Computed values

amorphous multicomponent oxide with In, Ga and Zn cations in a mole ratio of 5:1:6, O atom (bonded to 1 In and 3 Zn; 2.73 Å from the defect) at an O vacancy (charge +2; the missing O was bonded to 4 Zn; nearest metals Zn at 2.5 Å, Zn at 2.6 Å, Zn at 2.6 Å, Zn at 2.9 Å and Zn at 3.0 Å) | LAK on r2SCAN geometries (remark: such values missed their lab check; a learned potential made the glass; the sign means little, as η is near 1) | electric quadrupole coupling constant C_Q of the O-17 nucleus -2.51 MHz
amorphous In-Ga oxide (In:Ga = 2:1), O atom (neighbours Ga at 1.99 Å (which has 5 O), In at 2.15 Å (5 O), In at 2.19 Å (4 O), In at 2.19 Å (3 O); 2.84 Å from the defect) at an O vacancy holding one H (charge -1; as H on metal; the missing O was bonded to 4 In; nearest metals In at 2.0 Å, In at 2.2 Å, In at 2.4 Å, In at 2.6 Å and Ga at 3.4 Å) | r2SCAN meta-GGA (remark: such values missed their lab check; a learned potential made the glass; it may ionize in a larger cell; metals trap two of the electrons, and in HSE06 such forms are almost never as stable as charge +1; includes a lasting rearrangement of the glass) | electric quadrupole coupling constant C_Q of the O-17 nucleus -2.47 MHz | asymmetry parameter η of the electric field gradient tensor 0.82
a-Ga-Zn-O (cation ratio Ga:Zn = 5:1), O atom (bonded to 2 Ga and 1 Zn; 3.32 Å from the defect) at an O vacancy (charge +2; the missing O was bonded to 3 Ga; nearest metals Ga at 1.8 Å, Ga at 2.4 Å, Ga at 2.6 Å, Ga at 2.9 Å and Ga at 3.3 Å) | r2SCAN meta-GGA (remark: such values missed their lab check; a learned potential made the glass; includes a lasting rearrangement of the glass) | electric quadrupole coupling constant C_Q of the O-17 nucleus 4.54 MHz | asymmetry parameter η of the electric field gradient tensor 0.77
amorphous InGaZnO4, O atom (neighbours Ga at 2.02 Å (which has 5 O), In at 2.08 Å (5 O), In at 2.10 Å (5 O), Zn at 2.40 Å (5 O); 2.55 Å from the defect) at an O vacancy with one H 2.2 Å away (charge -1; as H on metal; the missing O was bonded to 1 In, 1 Ga and 1 Zn; the metals nearest to the vacant site are In at 1.6 Å, Ga at 1.7 Å, Zn at 2.5 Å, Zn at 2.7 Å and Ga at 3.7 Å) | LAK on r2SCAN geometries (remark: such values missed their lab check; a learned potential made the glass; metals trap two of the electrons, and in HSE06 such forms are almost never as stable as charge +1) | electric quadrupole coupling constant C_Q of the O-17 nucleus 3.80 MHz | asymmetry parameter η of the electric field gradient tensor 0.12
a-In-Zn-O (cation ratio In:Zn = 1:1), O atom (bonded to 2 In and 2 Zn at 2.00 to 2.20 Å), undefected host, quenched structure no. 6 | r2SCAN meta-GGA (remark: such values missed their lab check; a learned potential made the glass) | electric quadrupole coupling constant C_Q of the O-17 nucleus 3.42 MHz | asymmetry parameter η of the electric field gradient tensor 0.49
a-Ga-Zn-O (cation ratio Ga:Zn = 1:1), O atom (bonded to 2 Ga and 1 Zn; to 2 Ga and 2 Zn without the defect; 3.43 Å from the defect) at an O vacancy holding two H (charge 0; as two H on metals; the missing O was bonded to 2 Ga and 1 Zn; nearest metals Ga at 1.7 Å, Ga at 2.0 Å, Zn at 2.4 Å, Zn at 3.0 Å and Zn at 3.3 Å) | HSE06 on r2SCAN geometries (remark: such values missed their lab check; a learned potential made the glass) | electric quadrupole coupling constant C_Q of the O-17 nucleus 5.26 MHz
amorphous In-Ga-Zn oxide (In:Ga:Zn = 1:3:2), O atom (bonded to 2 Ga and 1 Zn; 3.57 Å from the defect) at interstitial H (charge -1; as a hydroxyl; nearest metals Ga at 2.4 Å, Zn at 2.4 Å, In at 2.7 Å, Ga at 3.0 Å and Ga at 3.0 Å) | LAK on r2SCAN geometries (remark: such values missed their lab check; a learned potential made the glass; metals trap two of the electrons, and in HSE06 such forms are almost never as stable as charge +1) | electric quadrupole coupling constant C_Q of the O-17 nucleus 4.36 MHz
a-In-Zn-O (cation ratio In:Zn = 1:5), O atom (bonded to 1 In and 3 Zn; 3.64 Å from the defect) at interstitial H (charge -1; as a hydroxyl; nearest metals Zn at 2.4 Å, Zn at 2.5 Å, Zn at 2.7 Å, Zn at 2.8 Å and In at 2.8 Å) | HSE06 on r2SCAN geometries (remark: such values missed their lab check; a learned potential made the glass; it may ionize in a larger cell; metals trap two of the electrons, and in HSE06 such forms are almost never as stable as charge +1; includes a lasting rearrangement of the glass) | electric quadrupole coupling constant C_Q of the O-17 nucleus 3.51 MHz
amorphous multicomponent oxide with In, Ga and Zn cations in a mole ratio of 4:2:3, O atom (bonded to 2 In and 2 Zn; 3.87 Å from the defect) at interstitial H (charge +1; as a hydroxyl; nearest metals In at 2.6 Å, In at 2.7 Å, In at 2.8 Å, In at 2.9 Å and Ga at 3.1 Å) | LAK on r2SCAN geometries (remark: such values missed their lab check; a learned potential made the glass) | electric quadrupole coupling constant C_Q of the O-17 nucleus 2.17 MHz
a-In-Ga-O (cation ratio In:Ga = 1:2), O atom (bonded to 2 In and 1 Ga at 1.91 to 2.05 Å), undefected host, quenched structure no. 3 | r2SCAN meta-GGA (remark: such values missed their lab check; a learned potential made the glass) | electric quadrupole coupling constant C_Q of the O-17 nucleus 5.21 MHz | asymmetry parameter η of the electric field gradient tensor 0.24
a-In-Ga-O (cation ratio In:Ga = 1:5), O atom (bonded to 2 In and 2 Ga; 3.28 Å from the defect) at an O vacancy (charge +2; the missing O was bonded to 3 Ga; nearest metals Ga at 1.9 Å, Ga at 1.9 Å, Ga at 2.0 Å, Ga at 3.5 Å and Ga at 3.6 Å) | HSE06 on r2SCAN geometries (remark: such values missed their lab check; a learned potential made the glass) | electric quadrupole coupling constant C_Q of the O-17 nucleus 1.27 MHz
a-In-Zn-O (cation ratio In:Zn = 2:1), O atom (bonded to 4 In; 2.63 Å from the defect) at an O vacancy (charge 0; the missing O was bonded to 3 In and 1 Zn; nearest metals In at 1.2 Å, In at 2.2 Å, In at 2.4 Å, Zn at 2.6 Å and In at 3.6 Å) | HSE06 on r2SCAN geometries (remark: such values missed their lab check; a learned potential made the glass; it may ionize in a larger cell) | electric quadrupole coupling constant C_Q of the O-17 nucleus -2.14 MHz
amorphous multicomponent oxide with In, Ga and Zn cations in a mole ratio of 1:4:1, O atom (bonded to 2 Ga and 1 Zn; 3.19 Å from the defect) at interstitial H (charge +1; as a hydroxyl; nearest metals Zn at 2.4 Å, Ga at 2.6 Å, In at 2.7 Å, Ga at 2.9 Å and Ga at 3.3 Å) | HSE06 on r2SCAN geometries (remark: such values missed their lab check; a learned potential made the glass) | electric quadrupole coupling constant C_Q of the O-17 nucleus 5.48 MHz
amorphous multicomponent oxide with In, Ga and Zn cations in a mole ratio of 2:1:3, O atom (bonded to 1 Ga and 2 Zn; 2.88 Å from the defect) at an O vacancy (charge 0; the missing O was bonded to 1 Ga and 3 Zn; nearest metals Ga at 1.6 Å, Zn at 1.7 Å, Zn at 1.9 Å, Zn at 2.4 Å and Zn at 3.4 Å) | LAK on r2SCAN geometries (remark: such values missed their lab check; a learned potential made the glass) | electric quadrupole coupling constant C_Q of the O-17 nucleus 4.20 MHz
amorphous multicomponent oxide with In, Ga and Zn cations in a mole ratio of 10:1:1, O atom (bonded to 3 In; 3.08 Å from the defect) at an O vacancy (charge 0; the missing O was bonded to 2 In and 1 Ga; nearest metals In at 1.7 Å, Ga at 1.8 Å, In at 2.6 Å, Zn at 3.7 Å and Ga at 3.8 Å) | HSE06 on r2SCAN geometries (remark: such values missed their lab check; a learned potential made the glass) | electric quadrupole coupling constant C_Q of the O-17 nucleus 5.77 MHz
amorphous multicomponent oxide with In, Ga and Zn cations in a mole ratio of 3:2:1, O atom (neighbours Zn at 1.98 Å (which has 4 O), In at 2.09 Å (5 O), In at 2.15 Å (5 O), In at 2.43 Å (5 O); 2.58 Å from the defect) at interstitial H (charge -1; as H on metal; nearest metals Zn at 1.8 Å, In at 1.8 Å, In at 2.7 Å, Zn at 3.3 Å and Zn at 3.3 Å) | LAK on r2SCAN geometries (remark: such values missed their lab check; a learned potential made the glass; usually not the lowest form at this charge) | electric quadrupole coupling constant C_Q of the O-17 nucleus 1.41 MHz | asymmetry parameter η of the electric field gradient tensor 0.16